Simulation summary

Within DFT-r2SCAN, Y2MnGe2 [C2/m] is found to have a bulk modulus of 83 GPa.